DFT results

Crystal	Space group	Case	expt.	Method	Remark	Result
YMn2Al2	I4/mmm	-	-	PBEsol	not the ground state	density 4.859 g/cm³; mean distance to the nearest neighbour 2.588 Å; lattice constant a 3.923 Å; lattice constant c 11.23 Å; mean distance from the Al site to its 5 nearest neighbours 2.498 Å
Hf8Ru3Ni	#123	-	-	r2SCAN	-	density 13.54 g/cm³; mean distance to the nearest neighbour 2.790 Å; lattice constant a 3.235 Å; lattice constant c 20.98 Å; mean distance from the Ni site to its 8 nearest neighbours 2.777 Å
Na4GaCl5	C2/m	-	-	HSE06	-	density 2.369 g/cm³; mean distance to the nearest neighbour 2.831 Å; lattice constant a 13.52 Å; lattice constant b 4.041 Å; lattice constant c 10.01 Å; β of the conventional cell 119.7 °
ZrTaTi2V2Ru2	#115	-	-	r2SCAN	-	density 8.736 g/cm³; mean distance to the nearest neighbour 2.725 Å; lattice constant a 4.478 Å; lattice constant c 6.369 Å; mean distance from the Ta site to its 8 nearest neighbours 2.722 Å
NaCrTe2	R-3m	-	-	r2SCAN	-	density 4.324 g/cm³; mean distance to the nearest neighbour 2.808 Å; lattice constant a 4.094 Å; lattice constant c 26.20 Å; mean distance from the Na site to its 2 nearest neighbours 2.921 Å
CuSbSn	#166	-	-	PBEsol	-	density 7.509 g/cm³; mean distance to the nearest neighbour 2.770 Å; lattice constant a 4.533 Å; lattice constant c 22.67 Å; mean distance from the Sb site to its 10 nearest neighbours 3.064 Å
ZrV2N	Cmmm	-	-	PBEsol	-	density 6.587 g/cm³; mean distance to the nearest neighbour 2.053 Å; lattice constant a 4.532 Å; lattice constant b 7.979 Å; lattice constant c 2.888 Å; mean distance from the V site to its 2 nearest neighbours 1.982 Å
TaMo2	Fd-3m	-	-	r2SCAN	-	density 12.14 g/cm³; mean distance to the nearest neighbour 2.773 Å; lattice constant a 7.416 Å; mean distance from the Mo site to its 6 nearest neighbours 2.622 Å
Fe5Zn	#65	-	-	r2SCAN	-	density 7.983 g/cm³; mean distance to the nearest neighbour 2.475 Å; lattice constant a 4.027 Å; lattice constant b 12.03 Å; lattice constant c 2.959 Å; mean distance from the Zn site to its 14 nearest neighbours 2.668 Å
SrCa4MgSe6	#12	-	-	HSE06	-	density 3.967 g/cm³; mean distance to the nearest neighbour 2.887 Å; lattice constant a 7.242 Å; lattice constant b 12.61 Å; lattice constant c 7.234 Å; β of the conventional cell 109.1 °
KRhS2	R3m	-	-	r2SCAN	-	density 4.258 g/cm³; mean distance to the nearest neighbour 2.581 Å; lattice constant a 3.665 Å; lattice constant c 20.73 Å; mean distance from the K site to its 16 nearest neighbours 3.515 Å
Sc2InB2N5	#160	under 1.5 GPa pressure	-	r2SCAN	-	density 4.231 g/cm³; mean distance to the nearest neighbour 1.938 Å; mean distance from the B site to its 6 nearest neighbours 2.241 Å
Zn2GeSnAs4	I-42m	-	-	r2SCAN	-	density 5.411 g/cm³; mean distance to the nearest neighbour 2.470 Å; lattice constant a 5.765 Å; lattice constant c 11.48 Å; mean distance from the Sn site to its 4 nearest neighbours 2.638 Å
W2MnPtNi2	#99	-	-	r2SCAN	not the ground state	density 14.93 g/cm³; mean distance to the nearest neighbour 2.639 Å; lattice constant a 2.684 Å; lattice constant c 11.35 Å; mean distance from the Mn site to its 12 nearest neighbours 2.739 Å
Mo2TiTe6	C2/m	-	-	rev-vdW-DF2	-	density 7.095 g/cm³; mean distance to the nearest neighbour 2.716 Å; lattice constant a 17.59 Å; lattice constant b 3.571 Å; lattice constant c 8.107 Å; β of the conventional cell 112.5 °
CeCoNiBi2	#129	-	-	PBEsol	-	density 10.98 g/cm³; mean distance to the nearest neighbour 2.678 Å; lattice constant a 4.559 Å; lattice constant c 9.834 Å; mean distance from the Bi site to its first shell of neighbours 2.573 Å
KRb2Ag3O6	#12	C2/m atomic arrangement with 67% mixed pairs	-	HSE06	-	density 5.063 g/cm³; mean distance to the nearest neighbour 2.228 Å; lattice constant a 9.714 Å; lattice constant b 12.00 Å; lattice constant c 8.195 Å; β of the conventional cell 120.1 °
Mg2Zn5Se2Te5	R3m	-	-	r2SCAN	-	density 4.953 g/cm³; mean distance to the nearest neighbour 2.600 Å; lattice constant a 4.295 Å; lattice constant c 73.75 Å; mean distance from the Zn site to its 4 nearest neighbours 2.621 Å
Co6NiSn2Si2	P3m1	-	-	r2SCAN	-	density 8.372 g/cm³; mean distance to the nearest neighbour 2.381 Å; lattice constant a 3.965 Å; lattice constant c 10.28 Å; mean distance from the Sn site to its first shell of neighbours 2.664 Å
magnesium nitride chloride (Mg2NCl)	#187	-	-	rev-vdW-DF2	-	density 2.209 g/cm³; mean distance to the nearest neighbour 2.202 Å; lattice constant a 3.724 Å; lattice constant c 18.42 Å; mean distance from the Mg site to its first shell of neighbours 2.150 Å
rocksalt terbium monotelluride	-	+1% (110) biaxial strain	-	PBEsol	-	density 8.114 g/cm³; mean distance to the nearest neighbour 3.073 Å; shortest distance from Te to its first shell of neighbours 3.073 Å; longest distance from Te to its first shell of neighbours 3.105 Å
YGaO3	P4mm	-	-	HSE06+D3	-	density 5.590 g/cm³; mean distance to the nearest neighbour 1.951 Å; lattice constant a 3.600 Å; lattice constant c 4.735 Å; mean distance from the Y site to its 4 nearest neighbours 2.242 Å
CoRu3Cu4	#99	-	-	r2SCAN	-	density 10.43 g/cm³; mean distance to the nearest neighbour 2.502 Å; lattice constant a 3.728 Å; lattice constant c 7.060 Å; mean distance from the Ru site to its 12 nearest neighbours 2.597 Å
fcc silver	-	+1.5% (110) biaxial strain	unstrained Ag (cubic close-packed, Fm-3m): density 10.5 g/cm³	r2SCAN	-	density 10.20 g/cm³; mean distance to the nearest neighbour 2.863 Å; shortest distance from Ag to its first shell of neighbours 2.863 Å; longest distance from Ag to its first shell of neighbours 2.946 Å; strain normal to the (110) plane -1.371 %
SrCd6Zn4	#187	-	-	r2SCAN	-	density 7.392 g/cm³; mean distance to the nearest neighbour 2.787 Å; lattice constant a 7.704 Å; lattice constant c 4.473 Å; mean distance from the Cd site to its first shell of neighbours 3.060 Å
Ta5In11	P4mm	-	-	r2SCAN	-	density 10.98 g/cm³; mean distance to the nearest neighbour 2.955 Å; lattice constant a 4.178 Å; lattice constant c 18.79 Å; mean distance from the Ta site to its 12 nearest neighbours 3.069 Å
MnRhCoSi	F-43m	-2% biaxial strain in the (001) plane	-	PBEsol	-	density 8.634 g/cm³; mean distance to the nearest neighbour 2.483 Å; shortest distance from Si to its first shell of neighbours 2.483 Å; longest distance from Si to its first shell of neighbours 2.483 Å; strain normal to the (001) plane 2.611 %
Ba3SrPb2O8	#38	-	-	HSE06	-	density 7.177 g/cm³; mean distance to the nearest neighbour 2.244 Å; lattice constant a 6.079 Å; lattice constant b 6.078 Å; lattice constant c 13.05 Å; mean distance from the Pb site to its 6 nearest neighbours 2.146 Å
CsKH2I4	#97	-	-	HSE06	-	density 3.485 g/cm³; mean distance to the nearest neighbour 2.405 Å; lattice constant a 8.275 Å; lattice constant c 9.487 Å; mean distance from the I site to its first shell of neighbours 1.906 Å
Y8Pd	#189	-	-	PBEsol	-	density 5.265 g/cm³; mean distance to the nearest neighbour 3.134 Å; lattice constant a 9.037 Å; lattice constant c 3.646 Å; mean distance from the Pd site to its 6 nearest neighbours 2.881 Å
SrP2	#11	-	-	PBEsol	-	density 3.752 g/cm³; mean distance to the nearest neighbour 2.533 Å; lattice constant a 4.357 Å; lattice constant b 3.636 Å; lattice constant c 8.468 Å; β of the conventional cell 99.40 °
TaCrPt6	P-6m2	-	-	r2SCAN	-	density 19.07 g/cm³; lattice constant c 4.557 Å; mean distance from the Ta site to its 12 nearest neighbours 2.785 Å